Si(001)-(2×1) surface terminated with hydrogen except at the reaction site, band of the antisymmetric deformation of SiH3 bonded to Ge (2 modes per cell) at the reacting site after the step SiH3CH3(g) → SiH3* + CH3* (at the two atoms of one dimer (bare Si and bare Ge)), simulation cell of 2.4 nm²; rev-vdW-DF2 (remark: not checked against measurements; the product may have lower forms); per-cell infrared absorption intensity for light polarized normal to the surface: 2.4 km/mol
Co (space group P63/mmc), S migration by the interstitial mechanism, ferromagnetic, in the fastest direction, within the (001) plane, under 1 bar each of H2S and H2, as if the solution stayed dilute and no compound formed; RPBE + harmonic transition-state theory (remark: not checked against measurements); common logarithm of the permeability coefficient in atoms per metre per second at 100 °C: -23.5; common logarithm of the permeability coefficient in atoms per metre per second at 400 °C: -3.9; common logarithm of the permeability coefficient in atoms per metre per second at 800 °C: 5.4
Ta2N (space group P-31m), gallium diffusing by the vacancy mechanism, Ta-site species + V_Ta pair, chemical-potential range cut off by elemental precipitation or spontaneous vacancies, stability against other compounds not imposed; optB86b-vdW on r²SCAN geometries (remark: the same calculation in r2SCAN missed its lab check; diffusion in real samples may be far faster); activation energy for diffusion including vacancy formation in the tantalum-rich limit: 5.82 eV; activation energy for diffusion including vacancy formation in the nitrogen-rich limit: 4.28 eV
AlN, sulfur-for-nitrogen substitution complexed with a vacant nitrogen site, charge +1, spin 1/2, about C1 symmetry, nucleus: Al with 3 N at 1.88 to 1.90 Å, 2.67 Å from the atom with the most spin; DD-PBE0 on HSE06 geometries; e²qQ/h of ²⁷Al: 9.57 MHz; Voronoi spin population of the atom: 0.138 electrons
amorphous InGaZnO_x (In/Ga/Zn molar ratio 5/1/6), O atom (bonded to 2 In, 1 Ga and 1 Zn; to 1 In, 1 Ga and 1 Zn without the defect; 3.23 Å from the defect) at interstitial H (charge +1; as a hydroxyl; nearest metals In at 2.6 Å, In at 2.7 Å, In at 2.7 Å, Zn at 2.9 Å and Ga at 2.9 Å); r2SCAN (remark: not checked against measurements; a learned potential made the glass; includes a lasting rearrangement of the glass; without the cell's charged background, about 0.2 eV higher per unit of positive charge; with the core hole its sign may differ); O 1s binding energy shift in the initial-state approximation, relative to the O mean in the pristine film: 0.58 eV; initial-state oxygen 1s core-electron binding energy minus that of the same atom without the defect: 0.38 eV
α-cristobalite SiO2 (101) slab, Si-CH3 coverage 4.9 nm⁻², etch step (*O)3Si(CH3) + HF(g) + H2O(g) → (*O)3SiF + CH4(g) + H2O(g) (HF replacing CH3, with H2O as the proton's relay), in-plane cell area of 1.63 nm²; r²SCAN+rVV10; product Si-F bond length (new bond): 1.58 Å
TiN(100) (clean surface), Si atom (in SiH3; bonded to 3 H, and to 2 Ti of the surface) of the adsorbed product of the step SiH3(NiPr2) → SiH3* + NiPr2*, adsorption density 0.86 nm⁻²; RPBE ΔSCF on r²SCAN+rVV10 geometries (remark: not checked against measurements; the product may have lower forms); Si 2p3/2 CLS (reference: Si bonded to 3 H and N in SiH3(NiPr2) gas, WF of the adsorbate-free surface added): -3.87 eV
monoclinic HfO2 (space group P21/c), tantalum-for-hafnium substitution complexed with hydrogen at an interstitial site, charge state 0; r2SCAN; O Bader charge averaged over 2 atoms located 1.9 Å from the center of the defect: -1.29 e; Bader partial charge q on one oxygen atom lying 2.0 Å from the defect center: -1.25 e; Bader partial charge q on one oxygen atom lying 2.1 Å from the defect center: -1.33 e; Bader partial charge q on one hafnium atom lying 2.7 Å from the defect center: 2.65 e; Bader partial charge q on one oxygen atom lying 2.8 Å from the defect center: -1.27 e; Bader partial charge q on one oxygen atom lying 2.9 Å from the defect center: -1.34 e
single Al adatom at a B-type step on Al(111) with 50% Zn in the edge row, at every other site; transition-state theory on RPBE with r²SCAN+rVV10's prefactor (remark: the same calculation in r2SCAN+rVV10 missed its lab check on barriers; the adatom is metastable, as it's lower once it enters or rearranges the surface; the added element's arrangement is assumed); downhill hop rate across the step edge, per path, 25 °C: 1.3e+09 s⁻¹; downhill hop rate across the step edge, per path, 100 °C: 6e+09 s⁻¹; downhill hop rate across the step edge, per path, 250 °C: 3.5e+10 s⁻¹; downhill hop rate across the step edge, per path, 400 °C: 9.1e+10 s⁻¹
one Ar atom on free-standing graphene with a Stone-Wales defect; HSE06-D3(BJ) on r²SCAN+rVV10 geometries (remark: r2SCAN+rVV10 missed its lab check on the few such cases measured; bonds of the sheet break open; partly strain, at r2SCAN+rVV10's lattice constant); ΔE (free gas → permeation TS): 14.63 eV; Ea for membrane permeation (from the physisorbed state): 14.74 eV
Pt(111) with adsorbed Pt(PF3); optB88-vdW//rev-vdW-DF2 (remark: the same calculation in rev-vdW-DF2 missed its lab check); formation energy referenced to solid Pt and gas-phase HF, PH3 and H2: -2.42 eV
corundum (Al2O3), hafnium-for-aluminum substitution complexed with a zirconium-for-aluminum substitution, charge 0, atom: Zr with 6 O at 2.08 to 2.19 Å and 1 Hf at 2.60 Å, part of the defect; PBEsol ΔSCF on r²SCAN geometries (remark: such values missed their lab check, which had only other elements; less sure, as charge may have moved towards the hole); Zr 3d binding energy minus that of zirconium substituting for aluminum in charge state +1: -3.18 eV